| Formula | Symmetry | System | Method | Remark | Result |
|---|---|---|---|---|---|
| Zn4RuO6 | R-3c | - | SevenNet-l3i5 (machine-learned potential) | - | shear modulus (VRH average) 36.40 GPa; Hill-averaged Young's modulus 98.93 GPa; C11 186.9 GPa; C12 93.67 GPa; C13 79.43 GPa; C33 174.6 GPa |
| ZnNbF6 | R-3 | - | r²SCAN+rVV10 | - | DOS near E_F (about ±0.2 eV) 1.454 states/eV per atom |
| Ca4N2ClI | R-3m | As substituting for N, 1 in 8 | HSE06 | - | substitutional energy 0.3 eV |
| K3F2Br | Immm | (100) facet, film thickness 12.8 Å | HSE12 | - | electron affinity 0.9 eV |
| Hf2Nb2Zn | I4/mmm | (110) facet, film thickness 9.4 Å | r²SCAN | - | work function φ 4.5 eV |
| Ga2MnWO8 | Cmmm | - | HSE06 | - | net magnetization 0.2 μ_B/atom |
| powellite (CaMoO4) | - | (001) facet, film thickness 11.3 Å | LAK | doubtful: it includes the strain energy of another functional's geometry | γ_surf 0.6 J/m^2 |
| GeSb2S4 | R3m | neutral vacancy on the S sublattice (site 1 of 4), 28-site supercell, all Δμ = 0 relative to the elemental phases | vdW-DF-cx | doubtful: it includes the strain energy of another functional's geometry | formation enthalpy 2.3 eV |
| TiW2 | Fd-3m | neutral vacancy on the W sublattice, 24-atom supercell | r²SCAN | - | DOS near E_F (about ±0.4 eV) 0.719 states/eV per atom |
| Pd2B | Pnnm | - | mBEEF | - | DOS near E_F (about ±0.4 eV) 0.248 states/eV per atom |
| Al7P2As5 | Imm2 | neutral vacancy on the P sublattice, 28-site supercell, all Δμ = 0 relative to the elemental phases | optB88-vdW | doubtful: it includes the strain energy of another functional's geometry | formation enthalpy 4.0 eV |
| Co2Ni | I4/mmm | (100) facet, film thickness 6.1 Å | LDA | doubtful: it includes the strain energy of another functional's geometry | γ_surf 3.3 J/m^2 |